According to sX-LDA, trigonal Rb2LiAlF6 [P-3m1] has a calculated band gap E_g of 9.20 eV. According to SevenNet-0 (machine-learned potential), a neutral Mg-on-Sn antisite in MgZnSnO4 [Imma] (28-atom cell, from the pure elements) has a formation energy E_f of 0.99 eV. According to HSE, the (110) surface plane of monoclinic K2SCl6 [C2/m] (11.1-Å-thick slab) has an electron affinity (EA) of 3.66 eV. According to HSE, triclinic MnFe5 [P1] has a cell volume per atom of 9.7 Å3/atom. At the PBEsol+DMFT level, Ni substituting for Mg in post-perovskite MgGeO3 [Cmcm] (1 in 6) shows a largest long-lived d-shell local moment in the paramagnetic state of 1.872 Bohr magnetons and a largest instantaneous d-shell moment m_inst of 1.907 Bohr magnetons. At the DFT-LDA level, the (001) surface plane of monoclinic MgZn2 [C2/c] (4.8-Å-thick slab) shows an electron work function of 4.14 eV. At the r²SCAN level, Ge substituting for Fe (Ge(Fe)) in cubic BaFeO3 [Pm-3m] (sublattice concentration 1/7) shows a substitutional energy of -0.75 eV. At the HSE level, Al substituting for Sc (Al(Sc)) in orthorhombic Y3ScO6 [Cmc21] (sublattice concentration 1/4) shows a cell parameter a of 8.845 Å, a b of 11.06 Å, a lattice parameter c of 5.485 Å and a volume change per atom of -0.003 %.